Simulation summary

Task: estimate the PBE result for alpha-MoB.
Answer: shear modulus 203.3 GPa and Young's modulus 501 GPa
In the lab, MoB (I41/amd) shows a Young's modulus of 345 GPa (α, 298 K).